α-quartz SiO2 (P3_221, trigonal), H-As pair (H_{i}–As_{Si}), spin state with total moment 0 μB for defect charge 0 and 1 μB for defect charge -1; DD-r2SCAN + one-dimensional multiphonon theory with HSE06 coupling (remark: it has rearranged away from the named sites; one charge is never the lowest (negative U); one vibration describes it poorly; from an extrapolated curve; such values missed their lab check badly, and real capture can be far faster); σ_n(T = 300 K) for direct multiphonon capture of an electron at a defect of charge 0 5.1e-19 cm²
wurtzite GaN (P63mc), interstitial Ru, net spin 0 μB at charge +2 and 1 μB at charge +1; DD-r2SCAN + one-dimensional multiphonon theory with HSE06 coupling (remark: one charge is never the lowest (negative U); from an extrapolated curve; other routes probably dominate; such values missed their lab check badly, and real capture can be far faster); σ_n(T = 300 K) for direct multiphonon capture of an electron at a defect of charge +2 3.1e-14 cm²
cubic diamond (C), F substitutional, spin state with total moment 0 μB for defect charge +1 and 1 μB for defect charge 0; r2SCAN + one-dimensional multiphonon theory with HSE06 coupling (remark: such values missed their lab check badly, and real capture can be far faster); σ_p(T = 300 K) for direct multiphonon capture of a hole at a defect of charge 0 2.8e-22 cm²
monoclinic HfO2, substitutional Pb impurity at the Hf site, spin state with total moment 1 μB for defect charge +1 and 0 μB for defect charge 0; HISS + one-dimensional multiphonon theory with HSE06 coupling (remark: the host also self-traps holes; from an extrapolated curve; near or past the s-wave limit, so it only shows fast capture; such values missed their lab check badly, and real capture can be far faster); σ_p(T = 300 K) for direct multiphonon capture of a hole at a defect of charge 0 1.2e-14 cm²
4H-SiC (P63mc), interstitial Ir, net spin 1 μB at charge +2 and 0 μB at charge +1, in a metastable form at charge +2; HISS + one-dimensional multiphonon theory with HSE06 coupling (remark: one charge is never the lowest (negative U); such values missed their lab check badly, and real capture can be far faster); σ_p(T = 300 K) for direct multiphonon capture of a hole at a defect of charge +1 4e-17 cm²
InGaZnO4 (P2/m), Si on Ga's site next to a vacancy of O, with its cations ordered, on the O site with 2 Ga + 2 Zn neighbours at a mean 1.99 Å, net spin 1 μB at charge +2 and 0 μB at charge +1, in a metastable form at charge +2; HSE06 + one-dimensional multiphonon theory (remark: one charge is never the lowest (negative U); the pair isn't bound at some charges; other routes probably dominate; depends on where the coupling is taken; such values missed their lab check badly, and real capture can be far faster); σ_p(T = 300 K) for direct multiphonon capture of a hole at a defect of charge +1 4.6e-20 cm²; σ_p(T = 150 K) for direct multiphonon capture of a hole at a defect of charge +1 3.4e-21 cm²; σ_p(T = 450 K) for direct multiphonon capture of a hole at a defect of charge +1 1.5e-19 cm²; C_p (300 K, direct multiphonon capture, defect charge q = +1 before capture) 3.7e-13 cm³/s; activation energy of the hole capture cross section near 300 K for charge state +1 0.08 eV
β-Si3N4 (P6_3/m, hexagonal), substitutional P impurity at the N site, N site with 3 Si ligands, mean bond length 1.74 Å, net spin moment 1 μB when the charge is -1 and 0 μB when it is -2, metastable geometry at charge -1; HISS + one-dimensional multiphonon theory with HSE06 coupling (remark: one charge is never the lowest (negative U); depends on where the coupling is taken; such values missed their lab check badly, and real capture can be far faster); σ_n(T = 300 K) for direct multiphonon capture of an electron at a defect of charge -1 5.7e-19 cm²
β-Ga2O3 (C2/m), vacancy of O, on the O site with 3 Ga neighbours at a mean 1.87 Å, net spin 1 μB at charge +1 and 0 μB at charge 0, in a metastable form at charge +1; DD-r2SCAN + one-dimensional multiphonon theory with HSE06 coupling (remark: one charge is never the lowest (negative U); from an extrapolated curve; such values missed their lab check badly, and real capture can be far faster); σ_n(T = 300 K) for direct multiphonon capture of an electron at a defect of charge +1 6.9e-16 cm²